DFT results

At the HSE06 on r²SCAN geometries level, an O atom (bonded to 2 In, 1 Ga and 1 Zn at 1.83 to 2.21 Å) in a-InGaZnO4 cooled at a rate of 270 × 10¹² K/s (quenched structure 1, no defects) (remark: such values missed their lab check; a learned potential made the glass) shows a C_Q (e²qQ/h) of ¹⁷O of -2.72 MHz.